Computed values

* Nb2Pt3S6Se4 (No. 156), neutral antisite platinum on the sulfur sublattice (PtS) (site 3 of 6), 45-atom simulation cell: DFT (LDA) N(E) within ~0.4 eV of EF 0.344 states/eV per atom
* GaOZr3 (No. 63): DFT-r2SCAN N(E) within ~0.4 eV of EF 0.520 states/eV per atom
* Al8MoNiTa2 (No. 156): optB88-vdW N(E) within ~0.4 eV of EF 0.332 states/eV per atom
* Ga4Pd8Y (No. 12), neutral antisite yttrium on the gallium sublattice (YGa), 26-atom simulation cell: DFT-HSE06 N(E) within ~0.4 eV of EF 0.301 states/eV per atom
* Sc6As2Te3Se (C2/m), neutral Se-on-As antisite, 36-atom cell: OFR2 N(E) within ~0.4 eV of EF 0.539 states/eV per atom
* As2CaNi2Y (No. 194), neutral antisite calcium on the arsenic sublattice (CaAs), 36-atom simulation cell: DFT-HSE06 N(E) within ~0.4 eV of EF 0.274 states/eV per atom
* AlCaPt2Sc (No. 119), neutral hydrogen interstitial defect (H_i), 25-atom simulation cell: DFT-PBEsol N(E) within ~0.4 eV of EF 0.538 states/eV per atom
* MoNiPdPt (No. 99), silver replacing platinum (AgPt), substituted fraction x = 1/8: DFT-r2SCAN N(E) within ~0.4 eV of EF 0.812 states/eV per atom
* Au3Sb2 (No. 72), phosphorus replacing antimony (PSb), 12.5% P-doped: DFT-HSE06 N(E) within ~0.4 eV of EF 0.341 states/eV per atom
* NTaW (No. 157): MS-PBEl N(E) within ~0.4 eV of EF 0.464 states/eV per atom
* MgPdPt6 (No. 225): DFT-PBEsol N(E) within ~0.4 eV of EF 0.973 states/eV per atom
* B19 WIr (Pmma): MS-B86bl N(E) within ~0.4 eV of EF 0.617 states/eV per atom